- unsupported (010) nanosheet comprising 2 cationic layers of orthorhombic Pca21-HfO₂, polar axis [001], no adsorbates: LDA on r2SCAN+rVV10 geometries (remark: not checked against measurements) specific surface energy (mean of both faces) 2.01 J m⁻², E − E(bulk monoclinic P21/c) 1697.9 meV per cation, energy of the parent bulk crystal relative to the bulk monoclinic (P21/c) phase 48.6 meV per cation, absolute difference in E_vac between the top and bottom surfaces 0.01 eV
- gas-phase reaction Si(OtBu)4 → Si(OtBu)3 + OtBu: ωB97M(2)//PBE0-D3(BJ) (remark: not checked against measurements) bond-breaking enthalpy at 298 K 535.1 kJ mol⁻¹
- a-SiO₂ terminated by OH at an areal density of 4.1 nm⁻², band of the antisymmetric Si-O stretch of O bonded to two Si (one mode per cell) at the reacting site after the step O-H* + Si(nPr)Cl3 → O-Si(nPr)Cl2* + HCl, cell area 1.5 nm²: r2SCAN+rVV10 (remark: one small patch, and a learned potential made the glass; the product may have lower forms) mean internuclear distance r of the bonds taking part in the stretch 1.611 angstrom, k_∥ (Cartesian, interatomic, along the bond) 27.0 eV/Å²
- zirconium monosilicide (Cmcm, no. 63), 0.2 at.% Si-rich: RPBE + transition-state theory with r2SCAN vibrations (remark: the same calculation in r2SCAN missed its lab check on diffusion in compounds; a lower path may exist) Arrhenius activation energy of the a-axis net-transport diffusion coefficient (not the tracer one) of Si at 300 °C 3.07 eV, log₁₀ of the a-axis Si diffusivity for net mass transport (not the tracer diffusivity) in cm²/s at 100 °C -47.5, log₁₀ of the a-axis Si diffusivity for net mass transport (not the tracer diffusivity) in cm²/s at 300 °C -33.1, log₁₀ of the a-axis Si diffusivity for net mass transport (not the tracer diffusivity) in cm²/s at 400 °C -29.0
- Langmuir–Hinshelwood step cyclo[C(C)CHCHC(CC)CHCH](a) + O(a) → cyclo[C(C)CCHC(CC)CHCH](a) + OH(a) over Ru(0001): harmonic transition-state theory on RPBE//rev-vdW-DF2 (remark: the barrier may be too low, as DFT didn't follow the whole path) 200 °C forward rate constant per site at unit coverages, log10(k/s⁻¹) -7.1, 300 °C forward rate constant per site at unit coverages, log10(k/s⁻¹) -3.5, 400 °C forward rate constant per site at unit coverages, log10(k/s⁻¹) -0.9, log10(k_rev/s⁻¹) at 300 °C, per site at unit coverages 5.4
- ScF₂(H₂O)-OSc(OH)₂(H₂O) cluster model of Sc₂O₃ at the second transition state of Sc–O cleavage by F⁻(aq), 3 further explicit waters, etchant at 1 mol/L, a path on which the metal first binds the new group; at this point: Sc-O breaks: ωB97M-V/SMD//B3LYP-D4 Wiberg bond order between the central Sc and the leaving O 0.06, intrinsic atomic orbital (IAO) charge on the Sc center 1.45 e, IAO charge on the leaving O -0.94 e
- isolated neutral F–La atom pair, most stable electronic state found: scalar-relativistic r2SCAN (remark: the basis may hold a barely bound electron too tightly) energy spacing of the two most stable electronic configurations identified at an interatomic distance of 0.35 Å 0.53 eV
- rhodium(III) iodide (C2/m, no. 12): rev-vdW-DF2 minimum I-Rh distance 2.676 angstrom
- Ti-doped polar orthorhombic ZrO₂ (Pca2₁) with Ti on 6.25% of cation sites, (111) film with ε_xx = ε_yy = +1% in the film plane, one Zr₃₀Ti₂O₆₄ SQS supercell, all polar units switched together via the tetragonal phase: HSE06 on r2SCAN+rVV10 geometries (remark: not checked against measurements) energy barrier to polarisation reversal, ΔE_b 37.2 meV per formula unit
- interstitial H in amorphous In-Ga-Zn oxide (In:Ga:Zn = 2:1:3): HSE06 (relaxed in HSE06) (remark: a learned potential made the glass; not checked against measurements; some of its traps are shallow in r2SCAN, and may ionise in a larger cell) standard deviation over sites of the energy difference ΔE (hydroxyl adjacent to two trapped electrons minus hydride) at charge -1 0.46 eV
- OH/H-terminated Si(100)-(2×1) (one of each per dimer, all OH on the same side of the dimer row), N atom (in N2, which has no bond to the surface; bonded to N; one of 2 alike) of reacted N2O (split into N2 (with no bond to the surface) and O (on Si)), adsorbate coverage of 0.85 per nm²: HSE06 ΔSCF on r2SCAN+rVV10 geometries (remark: other products may be lower; less sure, as electrons probably drifted into a level that the hole pulls down; a charge-transfer final state, so the main line may lie higher) BE(N 1s) relative to E_vac of the surface prior to adsorption (single-line experimental calibration) 406.34 eV
- Ce-doped polar orthorhombic Hf₀.₅Zr₀.₅O₂ (Pca2₁) with Ce on 9.38% of cation sites, fully relaxed Zr₁₅Hf₁₄Ce₃O₆₄ supercell, one special quasi-random structure: HSE06 (remark: not checked against measurements) cell parameter a 5.285 angstrom, lattice constant b 5.084 angstrom, cell length c 5.114 angstrom